We ran GAM on orthorhombic IrNbW₂ (Ama2, No. 40) and found that its formation energy is -0.07 eV per atom.
We ran r²SCAN on zinc-blende MgSe (+3.6% shear deformation between [001] and [110]) and found that its strain-induced change in total energy is 2.857 meV atom⁻¹ and its shear stress component is 0.958 GPa.
When orthorhombic ClGa (Cmcm, No. 63) is calculated with LDA (remark: doubtful: it relaxed to a cell whose proportions differ from the given one's by over 8%), the lowest optical phonon frequency at Γ (imaginary shown as negative) is 44.85 cm^-1.
When Y2TeH4 (R-3m) is calculated with HSE (remark: doubtful), the harmonic mean of the directional hole effective masses is 0.156 m_e.